DFT results

formula, symmetry, system, functional, remark, result
intermetallic Hf₅In₃, "Cmmm, #65", "neutral vacant In site (Va_In) (next to 10 Hf and 2 In), 32-site supercell", DFT-PBEsol, -, DOS near E_F (about ±0.4 eV) 0.848 states/eV per atom
intermetallic Ag₄CuIn, "P3m1, #156", "neutral vacant In site (Va_In), 24-site supercell", optB88-vdW, -, DOS near E_F (about ±0.4 eV) 0.313 states/eV per atom
Ni₈N (nickel nitride), "Fm-3m, #225", "Co substituting for Ni (Co_Ni) (13-fold site), 1 of 32 replaced", hybrid DFT (HSE06), "doubtful: the cells may be in different spin or electronic states, so their differences needn't come from the stated change", DOS near E_F (about ±0.4 eV) 0.261 states/eV per atom; spin polarisation of the electronic states near the Fermi level -32.25 %; total spin magnetic moment of the cell 22.83 Bohr magnetons; highest spin moment of any atom 1.575 Bohr magnetons
intermetallic Ir₃Rh₂, "I4/mmm, #139", -, DFT (LDA), -, DOS near E_F (about ±0.4 eV) 1.118 states/eV per atom
Ba7Ca, Fm-3m, "neutral Ba-on-Ca antisite, 32-atom cell", hybrid DFT (HSE06), -, DOS near E_F (about ±0.4 eV) 1.398 states/eV per atom
intermetallic Pt₅Sn₂, "P4/mmm, #123", -, hybrid DFT (HSE06), -, DOS near E_F (about ±0.4 eV) 0.177 states/eV per atom
TiCo7, Fm-3m, "neutral Co vacancy (next to 12 Co), 32-atom cell", DFT-PBEsol, -, DOS near E_F (about ±0.4 eV) 1.237 states/eV per atom; spin polarisation of the electronic states near the Fermi level -44.60 %; total spin magnetic moment of the cell 35.34 Bohr magnetons; highest spin moment of any atom 1.651 Bohr magnetons
Nb₂WAlC₂ (niobium tungsten aluminum carbide), "P6₃mc, #186", "neutral vacant C site (Va_C) (next to 3 Nb and 3 W), 48-site supercell", optB88-vdW, -, DOS near E_F (about ±0.4 eV) 0.387 states/eV per atom
Hf₃ZrN₃ (hafnium zirconium nitride), "R3m, #160", "B substituting for N (B_N) (site 3 of 3), 1 of 12 replaced", r²SCAN+rVV10, -, DOS near E_F (about ±0.4 eV) 0.425 states/eV per atom
La2Pd5Zn2, P4/mmm, "Ba substituting for La (16-fold site), 1 in 8", WC, -, DOS near E_F (about ±0.4 eV) 0.424 states/eV per atom
Ca₂IrSi (calcium iridium silicide), "R3m, #160", "neutral vacant Ir site (Va_Ir), 28-site supercell", BEEF-vdW, -, DOS near E_F (about ±0.4 eV) 0.768 states/eV per atom
La5Pb3Sb, P63/mcm, -, HSE03, -, DOS near E_F (about ±0.4 eV) 0.592 states/eV per atom
La₂Zn₄Al₃Si (lanthanum zinc aluminum silicide), "C222, #21", "Au substituting for Zn (Au_Zn) (site 2 of 3), 1 of 12 replaced", TM, -, DOS near E_F (about ±0.4 eV) 0.297 states/eV per atom
intermetallic MnFe, "R-3m, #166", -, DFT-PBEsol, -, DOS near E_F (about ±0.4 eV) 1.341 states/eV per atom; spin polarisation of the electronic states near the Fermi level 54.49 %; highest spin moment of any atom 1.620 Bohr magnetons; magneto-crystalline anisotropy energy per atom (positive values indicate an easy axis) 0.000 meV per atom; E_MCA/V (easy axis positive) 0.001 MJ/m³; orbital part of the moment on the most strongly magnetic element 0.032 Bohr magnetons
Pt4SSe6Te, Cm, "neutral Se vacancy (site 4 of 6), 24-atom cell", rVV10, -, DOS near E_F (about ±0.4 eV) 0.341 states/eV per atom
La₇Bi₂SbN₂, "I4/mmm, #139", "neutral vacant La site (Va_La) (site 1 of 3), 24-site supercell", hybrid DFT (HSE06), -, DOS near E_F (about ±0.4 eV) 0.614 states/eV per atom